At the PBEsol with the coupling to phonons level, CoBe4Si (F-43m) shows a Sommerfeld coefficient γ of 6.04 mJ/(mol K²).